{"formula": "ScIn2AlN4", "sg": "Cmmm, orthorhombic", "case": "under uniaxial strain of -2% in the [001] direction", "xc": "r²SCAN", "lattice parameter along the a axis [Å]": 6.356, "b-axis lattice constant [Å]": 9.045, "lattice constant c [Å]": 3.128, "crystallographic density D_x [g/cm³]": 6.605, "mean nearest-neighbor separation [Å]": 2.187, "d_min(N–first shell) [Å]": 2.130}